Calculated properties

Compound & Symmetry & System & Method & Result \\
\hline
SnSiGe2 & P3m1, #156 & Ge_Si (q = 0) (next to 1 Ge and 3 Sn), cell size N_atoms = 32 & r2SCAN+rVV10 & density of states within about 0.4 eV of the Fermi level 0.083 states/eV per atom \\
Ti3Co2Ga3 & P-62m & (10-10) surface, 22.8 Å film & HSE & theoretical band gap 0.00 eV \\
barium diselenite & C2/c, #15 & - & r2SCAN+D3(BJ) & theoretical widest gap near the Fermi level 3.455 eV; theoretical gap between filled and empty levels 3.455 eV \\
La2Rh3Ge & R-3m, #166 & As_Ge, 1 in every 4 substituted & PET-MAD-S 1.6 (machine-learned potential) & substitution energy -0.12 eV \\
Sc2TiRh5B2 & P4/mbm, #127 & C_B, 1 in every 8 substituted & r²SCAN & substitution energy 2.19 eV \\
Ti5Zn4Al & P4/mmm & (110) surface, 7.9 Å film & r²SCAN & density of states within about 0.2 eV of the Fermi level 0.583 states/eV per atom; spin polarisation near the Fermi level 2.30 %; largest spin moment on one atom 1.287 μB \\
Fr2NiCl6 & Fm-3m, #225 & - & GGA-PBEsol & shear modulus (Hill average) 5.62 GPa; Young's modulus (Hill average) 14.49 GPa; elastic constant C11 17.47 GPa; elastic constant C12 8.43 GPa; elastic constant C44 6.51 GPa \\
Ca2RuGa3 & P63/mmc & (10-10) surface, 4.7 Å film & r²SCAN & mean distance to the nearest neighbour 2.728 Å; distance between the film's outermost nuclei 3.325 Å; shortest distance between two atoms 2.558 Å \\